DFT results

compound  symmetry  theory  average volume per atom [Å3/atom]
tetragonal Li2HgI4  I-42m  r²SCAN+rVV10  36